Calculated properties

## amorphous SiC:H with a hydrogen content of 42 at.% (simulation cell Si40C44H60), reaction Si-CH3 + HCl → Si-Cl + CH4 of one molecule with one Si-CH3 bond, at one 1.89 Å bond picked as typical, with the attacked Si bonded to 4 C, and the leaving C to 3 H and 1 Si at angles of 111°, 111° and 112° to the bond, with the molecule beside it, before it reacts
r²SCAN+rVV10 results
remark: the glass is a bond-switching model
net Bader charge of the silicon atom under attack: 2.74 e
Bader charge on the leaving C atom: -0.72 e
net atomic charge of the molecule's Cl from Bader analysis: -0.31 e
Bader charge on the transferred H atom: 0.31 e

## a-SiCN:H (39 at.% H, Si36N22C28H54), reaction Si-N + HF → Si-F + H-N of one molecule with one Si-N bond, at one 1.77 Å bond picked for a low transition state, with the attacked Si bonded to 1 H and 3 N, and the leaving N to 1 H and 2 Si at angles of 114° and 126° to the bond, with the molecule beside it, before it reacts
r²SCAN+rVV10 results
remark: the glass is a bond-switching model
net Bader charge of the silicon atom under attack: 2.96 e
Bader charge on the leaving N atom: -1.90 e
net atomic charge of the molecule's F from Bader analysis: -0.81 e
Bader charge on the transferred H atom: 0.70 e